polar Pca2_1 ZrO2(001) slab between the (110) faces of two molybdenum electrodes shorted together, 8 cation planes thick, bcc Mo strained to fit the film, abrupt single-domain model, polarization counted from cubic fluorite, with 1/2 N added for each outermost cation at its top interface, polarized toward the top interface, at the interface that the polarization points toward
functional: r2SCAN+rVV10
remark: not checked against measurements; the film reconstructed here
maximum height of the film's O atoms above its outermost cation plane: 0.97 angstrom

polar Pca2_1 HfO2(001) slab between the (110) faces of two tungsten electrodes shorted together, 8 cation planes thick, bcc W strained to fit the film, abrupt single-domain model, polarization counted from cubic fluorite, with 1/2 H added for each outermost cation at its top interface, polarized away from the top interface, at the interface that the polarization points away from
functional: r2SCAN+rVV10
remark: not checked against measurements
maximum height of the film's O atoms above its outermost cation plane: 1.39 angstrom